Simulation summary

intermetallic Sr₃In₄Al₂ in No. 12; r2SCAN; interband imaginary permittivity ε″ at 3 eV 13; interband imaginary permittivity ε″ at 5 eV 3.8
PdPt3Ga in Cmcm; r2SCAN; interband imaginary permittivity ε″ at 3 eV 13; interband imaginary permittivity ε″ at 5 eV 5.9
Ca₆Ag₅Sb (calcium silver antimonide) in No. 71; r2SCAN; interband imaginary permittivity ε″ at 0.5 eV 57; interband imaginary permittivity ε″ at 0.75 eV 36; interband imaginary permittivity ε″ at 1 eV 28; interband imaginary permittivity ε″ at 1.25 eV 17; interband imaginary permittivity ε″ at 1.5 eV 11; interband imaginary permittivity ε″ at 2 eV 11
ordered Sr₂.₅Ca₀.₅Zn₂ in No. 123; r2SCAN; interband imaginary permittivity ε″ at 3 eV 3.2; interband imaginary permittivity ε″ at 5 eV 3.9
NpSi in Pnma; r2SCAN; interband imaginary permittivity ε″ at 3 eV 14; interband imaginary permittivity ε″ at 5 eV 9.8
In in P63/mmc; r2SCAN; interband imaginary permittivity ε″ at 0.5 eV 184; interband imaginary permittivity ε″ at 0.75 eV 102; interband imaginary permittivity ε″ at 1 eV 80; interband imaginary permittivity ε″ at 1.25 eV 42; interband imaginary permittivity ε″ at 1.5 eV 27; interband imaginary permittivity ε″ at 2 eV 11
intermetallic Pd₄Cu₃In₂ in No. 12; r2SCAN; interband imaginary permittivity ε″ at 3 eV 7.6; interband imaginary permittivity ε″ at 5 eV 5.6
La2Y4Sb3N2 in I4/mmm; r2SCAN+rVV10; interband imaginary permittivity ε″ at 3 eV 7.7; interband imaginary permittivity ε″ at 5 eV 9.0
intermetallic Mn₂Pt₅Cu in No. 139; r2SCAN; interband imaginary permittivity ε″ at 3 eV 18; interband imaginary permittivity ε″ at 5 eV 5.3
YMgRhCu in F-43m; r2SCAN; interband imaginary permittivity ε″ at 3 eV 8.3; interband imaginary permittivity ε″ at 5 eV 6.9
AsTe2 in P-3m1; r2SCAN+rVV10; interband imaginary permittivity ε″ at 0.5 eV 106; interband imaginary permittivity ε″ at 0.75 eV 100; interband imaginary permittivity ε″ at 1 eV 38; interband imaginary permittivity ε″ at 1.25 eV 29; interband imaginary permittivity ε″ at 1.5 eV 25; interband imaginary permittivity ε″ at 2 eV 12
Zr₂Rh₆C (zirconium rhodium carbide) in No. 225; r2SCAN; interband imaginary permittivity ε″ at 3 eV 30; interband imaginary permittivity ε″ at 5 eV 11
Heusler ScCu2In in Fm-3m; r2SCAN; interband imaginary permittivity ε″ at 3 eV 11; interband imaginary permittivity ε″ at 5 eV 10
Ca₂Ni₃PtSb₄ (calcium nickel platinum antimonide) in No. 115; r2SCAN; interband imaginary permittivity ε″ at 3 eV 9.5; interband imaginary permittivity ε″ at 5 eV 7.9
TiIr2Al3 in Pmc21; r2SCAN; interband imaginary permittivity ε″ at 0.5 eV 24; interband imaginary permittivity ε″ at 0.75 eV 33; interband imaginary permittivity ε″ at 1 eV 25; interband imaginary permittivity ε″ at 1.25 eV 27; interband imaginary permittivity ε″ at 1.5 eV 23; interband imaginary permittivity ε″ at 2 eV 19
ordered Hf₀.₅Ti₀.₅Rh in No. 123; r2SCAN; interband imaginary permittivity ε″ at 3 eV 15; interband imaginary permittivity ε″ at 5 eV 17
Mo4Ni2C in Fd-3m; r2SCAN; interband imaginary permittivity ε″ at 3 eV 26; interband imaginary permittivity ε″ at 5 eV 11
Ca₂As (calcium arsenide) in No. 225; r2SCAN+rVV10; interband imaginary permittivity ε″ at 0.5 eV 0.05; interband imaginary permittivity ε″ at 0.75 eV 0.45; interband imaginary permittivity ε″ at 1 eV 0.13; interband imaginary permittivity ε″ at 1.25 eV 0.48; interband imaginary permittivity ε″ at 1.5 eV 2.6; interband imaginary permittivity ε″ at 2 eV 3.5
intermetallic NiPdPtZn in No. 119; r2SCAN; interband imaginary permittivity ε″ at 0.5 eV 53; interband imaginary permittivity ε″ at 0.75 eV 30; interband imaginary permittivity ε″ at 1 eV 35; interband imaginary permittivity ε″ at 1.25 eV 29; interband imaginary permittivity ε″ at 1.5 eV 25; interband imaginary permittivity ε″ at 2 eV 27
intermetallic Ca₂CuAu₆ in No. 164; r2SCAN; interband imaginary permittivity ε″ at 3 eV 6.4; interband imaginary permittivity ε″ at 5 eV 5.4
LaRuRhP2 in I-4m2; r2SCAN; interband imaginary permittivity ε″ at 3 eV 12; interband imaginary permittivity ε″ at 5 eV 9.6
Fe4 Ge1 Mn2 Si1 in No. 115; r2SCAN; interband imaginary permittivity ε″ at 3 eV 14; interband imaginary permittivity ε″ at 5 eV 8.0
Ca₂RhPtN (calcium rhodium platinum nitride) in No. 123; r2SCAN; interband imaginary permittivity ε″ at 0.5 eV 40; interband imaginary permittivity ε″ at 0.75 eV 31; interband imaginary permittivity ε″ at 1 eV 32; interband imaginary permittivity ε″ at 1.25 eV 25; interband imaginary permittivity ε″ at 1.5 eV 23; interband imaginary permittivity ε″ at 2 eV 14
intermetallic Ca₂Cu₂Al₃ in No. 12; r2SCAN; interband imaginary permittivity ε″ at 0.5 eV 55; interband imaginary permittivity ε″ at 0.75 eV 27; interband imaginary permittivity ε″ at 1 eV 22; interband imaginary permittivity ε″ at 1.25 eV 21; interband imaginary permittivity ε″ at 1.5 eV 25; interband imaginary permittivity ε″ at 2 eV 18
As1 Cd1 Ge1 P1 Sn1 in No. 1; r2SCAN; interband imaginary permittivity ε″ at 0.5 eV 0.15; interband imaginary permittivity ε″ at 0.75 eV 3.0; interband imaginary permittivity ε″ at 1 eV 5.6; interband imaginary permittivity ε″ at 1.25 eV 7.1; interband imaginary permittivity ε″ at 1.5 eV 7.3; interband imaginary permittivity ε″ at 2 eV 15
Ni₂Zn₃Si (nickel zinc silicide) in No. 227; r2SCAN; interband imaginary permittivity ε″ at 0.5 eV 42; interband imaginary permittivity ε″ at 0.75 eV 9.4; interband imaginary permittivity ε″ at 1 eV 10; interband imaginary permittivity ε″ at 1.25 eV 23; interband imaginary permittivity ε″ at 1.5 eV 31; interband imaginary permittivity ε″ at 2 eV 28
Hf3ZrPt2 in P4mm; r2SCAN; interband imaginary permittivity ε″ at 3 eV 16; interband imaginary permittivity ε″ at 5 eV 12
intermetallic CaZnIn₂ in No. 63; r2SCAN; interband imaginary permittivity ε″ at 3 eV 16; interband imaginary permittivity ε″ at 5 eV 3.7
Pt1 S2 Se4 Ta2 in No. 12; r2SCAN+rVV10; interband imaginary permittivity ε″ at 3 eV 8.5; interband imaginary permittivity ε″ at 5 eV 11
intermetallic Ti₂Pt₉Al in No. 123; r2SCAN; interband imaginary permittivity ε″ at 0.5 eV 20; interband imaginary permittivity ε″ at 0.75 eV 34; interband imaginary permittivity ε″ at 1 eV 49; interband imaginary permittivity ε″ at 1.25 eV 36; interband imaginary permittivity ε″ at 1.5 eV 33; interband imaginary permittivity ε″ at 2 eV 40
ordered Nb₃Ga₀.₅Al₀.₅ in No. 200; r2SCAN; interband imaginary permittivity ε″ at 0.5 eV 113; interband imaginary permittivity ε″ at 0.75 eV 52; interband imaginary permittivity ε″ at 1 eV 31; interband imaginary permittivity ε″ at 1.25 eV 31; interband imaginary permittivity ε″ at 1.5 eV 28; interband imaginary permittivity ε″ at 2 eV 28
intermetallic Ti₅Ir₆In in No. 65; r2SCAN; interband imaginary permittivity ε″ at 0.5 eV 38; interband imaginary permittivity ε″ at 0.75 eV 28; interband imaginary permittivity ε″ at 1 eV 20; interband imaginary permittivity ε″ at 1.25 eV 22; interband imaginary permittivity ε″ at 1.5 eV 24; interband imaginary permittivity ε″ at 2 eV 29